First-principles data

Al₄In₄P₄SbAs₃ [R3m, #160] by DFT (PBE) → volume 26 Å³ per atom
Zr3CN2 [P-3m1] by DFT (LDA) → theoretical band gap 0.0 eV
TiZrHf₂O₈ [P2, #3], neutral antisite zirconium on the hafnium sublattice (ZrHf) (site 2 of 2), 36-atom cell, from the pure elements by revTPSS (remark: doubtful: it includes the strain energy of another functional's geometry) → formation energy 0.4 eV
MgCaC₄ [Cm, #8], neutral carbon vacancy (VC) (site 4 of 4), 24-atom cell by DFT (PBEsol) → net spin moment of the cell 1.999 μB, largest spin moment on one atom 0.732 μB
In4As2PSb [I-4] by DFT (PBEsol) (remark: doubtful) → elastic Debye temperature 227.4 K
In2Ga6P6AsSb [Cm] by AM05 → energy of mixing from In8P6AsSb and Ga8P6AsSb in the Cm structure 20.75 meV/atom
GaLi₂PTe(110) surface [P4/mmm, #123], 7.6 Å film by DFT (LDA) (remark: doubtful: it includes the strain energy of another functional's geometry) → surface energy 0.5 J/m²
Al₂NbTi₄C₃ [R3m, #160] by WC (remark: doubtful: it includes the strain energy of another functional's geometry) → formation energy -0.8 eV per atom
Ga2TeSe [P3m1], Sb substituting for Se (site 3 of 4), 1 in 12 by SevenNet-0+D3(BJ) (machine-learned potential) → substitution energy 1.1 eV
Sc2AlN3 [Immm], Pb substituting for Sc, 1 in 10 by DFT (PBEsol) → lattice constant a 3.068 Å, lattice constant b 4.447 Å, lattice constant c 9.232 Å, mean distance from the doped site to its 6 nearest neighbours 2.270 Å, change in volume per atom 1.700 %
Heusler TiFe2Sn [Fm-3m], neutral Sn vacancy, 32-atom cell by DFT (PBE) (remark: doubtful: the moment doesn't fit the electron count, so bands are partly filled on this k-mesh) → net spin moment of the cell 3.778 μB, largest spin moment on one atom 0.698 μB
Sc₂SeTe₂, sheet by DFT (PBEsol) (remark: doubtful) → electron affinity 4.8 eV